First-principles data

ligand-transfer intermediate in the gas-phase reaction TiBr4 + TiCl4 → TiBr3Cl + TiBrCl3, singlet, with both the reactant and the product bonds
functional: ωB97X-D3(BJ)
Ti–Br distance (bond broken in the reaction): 2.55 angstrom
Ti-Br Mayer bond order (bond broken by the reaction): 0.66
Ti–Cl distance (bond broken in the reaction): 2.43 angstrom
Ti-Cl Mayer bond order (bond broken by the reaction): 0.62
r(Ti–Cl) for the bond made in the reaction: 2.42 angstrom
MBO of the Ti–Cl bond that forms in the reaction: 0.64